Simulation summary

monoclinic hafnium dioxide [P2₁/c, No. 14], defect pair of a niobium-on-hafnium substitution and nitrogen in an interstitial position, charge -1, spin 1/2, about C1 symmetry, nucleus: Nb with 7 O at 2.00 to 2.33 Å and 1 N at 2.10 Å, part of the defect and with the most spin | HSE06 (remark: transition-metal guests' couplings missed their lab check; this charge is never the stable one; much of the isotropic part may be the PAW potential's error; the PAW potential put a test molecule's isotropic part far off; the orbital term is left out, and may be large) | ⁹³Nb isotropic hyperfine coupling constant -264 MHz